PBE0-D3(BJ)//ωB97X-D3(BJ) run on gaseous TaMe4, name: tetramethyltantalum (remark: not checked against measurements; a structure keeps a stray imaginary mode) finished: vertical IE = 6.02 eV, adiabatic IE = 5.59 eV, electron affinity at the fixed neutral geometry = 0.03 eV, adiabatic electron affinity (EA_a) = 0.14 eV
HSE06-D3(BJ)//r2SCAN+rVV10 run on SiO2(101) in the α-cristobalite phase functionalized with Si-H groups at 4.9 nm⁻², reaction SiMe3(NMe2) → SiMe3* + NMe2* (opening one of the surface's Si-O bonds; SiMe3(NMe2) = (dimethylamino)trimethylsilane), supercell area of 1.63 nm² (remark: r2SCAN+rVV10 missed its lab check on barriers) finished: surface reaction barrier starting from the adsorbed state = 1.82 eV, energy of the transition state with respect to the separated reactants = 1.30 eV
scalar-relativistic r2SCAN run on single gas-phase pair of neutral Al and Hf atoms, μ < 0 if Hf is δ−, lowest-energy electronic solution found finished: dipole moment at R = 0.25 Å = 2.27 D, dipole moment at R = 0.3 Å = -1.37 D, dipole moment at R = 0.35 Å = 1.51 D, dipole moment at R = 0.4 Å = 1.18 D, dipole moment at R = 0.45 Å = 0.38 D, dipole moment at R = 0.5 Å = -0.43 D
B2GP-PLYP-D3(BJ)//ωB97X-D3(BJ) run on gas-phase electron-impact dissociative ionization e + CH2FBr → CH2F⁺ + Br + 2e (remark: this method's mean absolute error is over its lab check's limit) finished: thermochemical threshold at 0 K = 11.85 eV
DFT (PBEsol) run on Fe (space group Im-3m, cubic), (110) cleavage through a layer of substitutional Sb on Fe sites, Sb at the cleaved surface after relaxation, Sb areal density 4.55 nm⁻², i.e. 1 per 4 in-plane primitive cells, uncharged cell, interlayer spacing 1.97 Å at the cut finished: E_vac − EF (of the face with Sb) = 4.41 eV
HISS run on F occupying the oxygen site in amorphous 2:1:1 In-Ga-Zn oxide, averaged over sites, EF = CBM, ½F2 and ½O2 references (remark: a learned potential made the glass; not checked against measurements; the sites that gave a value needn't be typical; some sites trap no further electrons; some of its traps are shallow in r2SCAN, and may ionise in a larger cell) finished: formation energy in charge state -1 = 0.62 eV
RPBE//rev-vdW-DF2 run on the reaction Rh(acac)3(g) + 15/2 H2(g) → Rh(s) + 6 CO(g) + 9 CH4(g), acac: acetylacetonate (remark: this method missed its lab check, putting depositions too far uphill) finished: ZPE-uncorrected reaction energy (electronic energies only) = -3.34 eV, reaction Gibbs energy at 200 °C with all gaseous species at partial pressures of 1 bar = -8.47 eV, reaction Gibbs energy at 300 °C with all gaseous species at partial pressures of 1 bar = -9.61 eV, reaction Gibbs energy at 400 °C with all gaseous species at partial pressures of 1 bar = -10.70 eV
one-shot HSE06 on r2SCAN+rVV10 orbitals and geometries run on slab model of the orthorhombic Pca21 HfO2 (010) surface (free-standing, 6 cation layers), polar c axis, bare surfaces (remark: this method missed its lab check; the k-mesh can miss a band edge) finished: E_vac − E_VBM(bulk) averaged over both surfaces = 8.61 eV